TaSi2 [P6222], stoichiometric crystal by r2SCAN + transition-state theory with r2SCAN vibrations (remark: this method missed its lab check on diffusion in compounds; a lower path may exist) -> Arrhenius activation energy at 300 °C of the net-transport (not tracer) diffusivity of whole formula units (along c) 5.62 eV, log10 of the net-transport (not tracer) diffusivity of whole formula units in cm²/s at 100 °C (along c) -76.0, log10 of the net-transport (not tracer) diffusivity of whole formula units in cm²/s at 300 °C (along c) -49.5, log10 of the net-transport (not tracer) diffusivity of whole formula units in cm²/s at 400 °C (along c) -42.1, prefactor of the net-transport (not tracer) diffusivity of whole formula units (along c) 0.9 cm²/s, activation volume of the net-transport (not tracer) diffusivity of whole formula units (along c) 1.22 atomic volumes
ZrAl3 [I4/mmm, No. 139], 0.2 at.% excess Al, D023 structure by RPBE + transition-state theory with r2SCAN vibrations (remark: the same calculation in r2SCAN missed its lab check on diffusion in compounds; a lower path may exist) -> Arrhenius activation energy at 300 °C of the net-transport (not tracer) diffusivity of whole formula units (in the basal plane) 3.27 eV, log10 of the net-transport (not tracer) diffusivity of whole formula units in cm²/s at 100 °C (in the basal plane) -45.8, log10 of the net-transport (not tracer) diffusivity of whole formula units in cm²/s at 300 °C (in the basal plane) -30.7, log10 of the net-transport (not tracer) diffusivity of whole formula units in cm²/s at 400 °C (in the basal plane) -26.4